Simulation summary

CH3 adsorbed on Al-terminated θ-CuAl2(001) precovered with 1.1 iPr-amd per nm², 1.83 nm² cell, iPr-amd: N,N'-diisopropylacetamidinate by rev-vdW-DF2 -> q_Bader(ads) -0.75 e, adsorbate-induced work function change 0.09 eV, highest harmonic wavenumber of the adsorbate 2989 cm^-1
Rh(C2H4)2(acac) adsorbed on Rh(211) precovered with 7.9 NH per nm², 1.78 nm² cell, acac: acetylacetonate by rev-vdW-DF2 -> q_Bader(ads) -0.07 e, adsorbate-induced work function change 0.04 eV, highest harmonic wavenumber of the adsorbate 3102 cm^-1
ScCp2Cl adsorbed on Al/Sc-terminated Al3Sc(111) precovered with 6.9 Cl per nm², 2.03 nm² surface supercell by rev-vdW-DF2 (remark: an adsorbed state may be short-lived) -> q_Bader(ads) 0.04 e, adsorbate-induced work function change -0.80 eV, highest harmonic wavenumber of the adsorbate 3155 cm^-1
BMe3 adsorbed on Si(111), with one H on each top Si atom, molecular adsorbate, areal density 0.87 nm⁻² by r²SCAN+rVV10 -> total Bader charge summed over the adsorbate atoms, net of nuclear charge -0.02 e, adsorbate-induced shift of the vacuum level -0.04 eV
Ru(acac)2(CO)2 adsorbed on Ru(0001) precovered with 15.7 Zn per nm², 1.59 nm² cell, acac: acetylacetonate by rev-vdW-DF2 -> q_Bader(ads) -0.09 e, adsorbate-induced work function change -0.43 eV, highest harmonic wavenumber of the adsorbate 3111 cm^-1
CCCHCO adsorbed on Ir(100) by rev-vdW-DF2 -> q_Bader(ads) -0.64 e, ΔΦ upon adsorption (1 adsorbate per 1.19 nm²) -0.02 eV, highest harmonic wavenumber of the adsorbate 3032 cm^-1
NH2 adsorbed on Ru/Si-terminated CsCl-type RuSi(110) precovered with 10.3 Si per nm², 0.97 nm² cell by rev-vdW-DF2 -> q_Bader(ads) -0.74 e, adsorbate-induced work function change -0.39 eV, highest harmonic wavenumber of the adsorbate 3509 cm^-1
SiH3SiH2SiH2 on the Si-terminated PtSi(011) surface (axes b < a < c) with a precoverage of 5.1 F per nm², 1.58 nm² surface supercell by rev-vdW-DF2 -> q_Bader(ads) 0.40 e, adsorbate-induced work function change -0.26 eV, highest harmonic wavenumber of the adsorbate 2178 cm^-1
TaCl5 adsorbed on the C2H5-precovered Al-terminated Al3Ta(110) surface (5.0 C2H5/nm²), 1.4 nm² surface supercell by rev-vdW-DF2 -> q_Bader(ads) -0.07 e, adsorbate-induced work function change 0.20 eV, highest harmonic wavenumber of the adsorbate 399 cm^-1
HfH(NH)Cl* on Hf/N-terminated HfN(100) by rev-vdW-DF2 -> q_Bader(ads) -0.74 e, ΔΦ upon adsorption (1 adsorbate per 1.03 nm²) 0.37 eV, highest harmonic wavenumber of the adsorbate 3447 cm^-1
CHF3 adsorbed on fluorinated bixbyite In2O3(111), with 3.4 bridging F per nm², coverage 0.56 per nm², intact by r²SCAN+rVV10 -> total Bader charge summed over the adsorbate atoms, net of nuclear charge -0.01 e, adsorbate-induced shift of the vacuum level -0.12 eV
Ge(100)-(2×1) with one H on each dimer atom and adsorbed C2H4, molecular adsorbate, areal density 0.78 nm⁻² by r²SCAN+rVV10 (remark: at best metastable, as a reacted form is lower in r2SCAN+rVV10) -> total Bader charge summed over the adsorbate atoms, net of nuclear charge -0.01 e, adsorbate-induced shift of the vacuum level -0.08 eV
Al(CH3)3Cl adsorbed on Al/Cu-terminated η2-CuAl(001) (axes b < c < a) by rev-vdW-DF2 -> q_Bader(ads) -0.86 e, ΔΦ upon adsorption (1 adsorbate per 1.23 nm²) -0.08 eV, highest harmonic wavenumber of the adsorbate 3098 cm^-1
N2 on the wurtzite ZnO (10-10) surface, bare, molecular adsorbate, areal density 0.75 nm⁻² by r²SCAN+rVV10 -> total Bader charge summed over the adsorbate atoms, net of nuclear charge 0.01 e, adsorbate-induced shift of the vacuum level -0.22 eV
EtSH adsorbed on α-cristobalite SiO2(101) with 4.9 OCH3 per nm², molecular adsorbate, areal density 0.61 nm⁻² by r²SCAN+rVV10 (remark: distant slab atoms move, so it may depend on the cell's size; at best metastable, as a reacted form is lower in r2SCAN+rVV10) -> total Bader charge summed over the adsorbate atoms, net of nuclear charge 0.01 e, adsorbate-induced shift of the vacuum level 0.14 eV
Al(C2H5)3Cl adsorbed on Al-terminated NiAl(100) by rev-vdW-DF2 -> q_Bader(ads) -0.95 e, ΔΦ upon adsorption (1 adsorbate per 1.0 nm²) -0.52 eV, highest harmonic wavenumber of the adsorbate 2985 cm^-1
atomic Cl adsorbed on Si-terminated IrSi(011) (axes b < a < c) precovered with 4.4 PF3 per nm², 1.57 nm² cell by rev-vdW-DF2 -> q_Bader(ads) -0.69 e, adsorbate-induced work function change 0.08 eV, highest harmonic wavenumber of the adsorbate 319 cm^-1
Ru(tmm)(CO)3 adsorbed on Al-terminated RuAl(100) precovered with 14.9 Al per nm², 1.61 nm² cell, tmm: trimethylenemethane by rev-vdW-DF2 (remark: the surface itself rearranges; an adsorbed state may be short-lived; the layer is metastable) -> q_Bader(ads) -7.19 e, adsorbate-induced work function change 0.02 eV
NH2 adsorbed on AlN(10-10), with one NH2 on each top Al and one H on each top N, molecular adsorbate, areal density 1.08 nm⁻² by r²SCAN+rVV10 -> total Bader charge summed over the adsorbate atoms, net of nuclear charge -0.10 e, adsorbate-induced shift of the vacuum level -0.11 eV, absolute Hirshfeld spin moment of the adsorbate 0.83 μB
CH4* on Al/Co-terminated CoAl(110) precovered with 4.4 AlCl/nm², 0.91 nm² surface supercell by rev-vdW-DF2 (remark: the program warned about an electronic state) -> q_Bader(ads) -0.03 e, adsorbate-induced work function change -0.08 eV, highest harmonic wavenumber of the adsorbate 3066 cm^-1
SiH3SiHSiH3 on the Ni-terminated (100) surface of δ-Ni2Si (axes b < a < c) bearing 2.9 CH2CHCH2 species per nm², 1.05 nm² surface supercell by rev-vdW-DF2 (remark: the layer rearranges into a higher form than its reference, and a lower one may exist; an adsorbate has partly split; an adsorbed state may be short-lived) -> q_Bader(ads) 0.22 e, adsorbate-induced work function change 0.20 eV, highest harmonic wavenumber of the adsorbate 2157 cm^-1
Si-terminated HfSi(210) (lattice constants b < c < a) with adsorbed SiHI by rev-vdW-DF2 -> q_Bader(ads) -0.65 e, ΔΦ upon adsorption (1 adsorbate per 1.07 nm²) 0.14 eV, highest harmonic wavenumber of the adsorbate 1648 cm^-1
Ni(CO)4* on Ni/Si-terminated NiSi(111) precovered with 6.9 CO/nm², 1.16 nm² surface supercell by rev-vdW-DF2 (remark: the surface itself rearranges) -> q_Bader(ads) -0.01 e, adsorbate-induced work function change -0.20 eV, highest harmonic wavenumber of the adsorbate 2103 cm^-1
TaCl on TaSi2(10-12) with Si termination and an Cl precoverage of 5.2 per nm², 1.53 nm² surface supercell by rev-vdW-DF2 (remark: the layer rearranges into a higher form than its reference, and a lower one may exist) -> q_Bader(ads) 0.57 e, adsorbate-induced work function change 0.29 eV, highest harmonic wavenumber of the adsorbate 365 cm^-1